First-principles data

DFT (PBEsol) predicts that ZrC in Fm-3m (in shear on (001) along [110], other stresses relaxed) has a shear stress based on instantaneous area at a shear strain γ of 21% of 26.0 GPa, a shear stress based on instantaneous area at a shear strain γ of 24.5% of 27.3 GPa, a shear stress based on instantaneous area at a shear strain γ of 28% of 27.5 GPa and a shear stress based on instantaneous area at a shear strain γ of 31.5% of 26.7 GPa.
RPBE gives nickel monoaluminide in #221 ((110)[001] shear at a constant hydrostatic pressure of 4 GPa, other stress components relaxed, stress and strain relative to the hydrostatic state) a shear stress based on instantaneous area at a shear strain γ of 1.4% of 1.66 GPa, a shear stress based on instantaneous area at a shear strain γ of 3.5% of 4.13 GPa, a shear stress based on instantaneous area at a shear strain γ of 7% of 8.02 GPa, a shear stress based on instantaneous area at a shear strain γ of 10.5% of 11.3 GPa, a shear stress based on instantaneous area at a shear strain γ of 14% of 13.8 GPa and a shear stress based on instantaneous area at a shear strain γ of 17.5% of 15.4 GPa.